First-principles data

* terbium manganese germanide (TbMn6Ge6) [P6/mmm, hexagonal], (10-11) surface plane: r²SCAN surface energy per unit area 1.35 J/m2
* copper manganese chloride (CuMnCl3) [C2/m, monoclinic], (001) surface plane: r²SCAN+U+rVV10 surface energy per unit area 0.14 J/m2
* TaWB [Cmcm], (010) surface: r²SCAN surface energy per unit area 3.46 J/m2
* thorium copper arsenide (ThCu2As2) [Pnma, orthorhombic], (100) surface plane: r²SCAN surface energy per unit area 1.10 J/m2
* sodium strontium gallium phosphide (Na3Sr3GaP4) [P63mc, hexagonal], (11-21) surface plane: r²SCAN+rVV10 surface energy per unit area 0.82 J/m2
* Zr3Rh [I-42m], (110) surface: r²SCAN surface energy per unit area 1.67 J/m2
* Sc4SbTe3 [P63/mmc, hexagonal], (10-12) surface plane: r²SCAN+rVV10 surface energy per unit area 0.94 J/m2
* ZnGaAsTe [R3m], (11-20) surface: r²SCAN+rVV10 surface energy per unit area 0.58 J/m2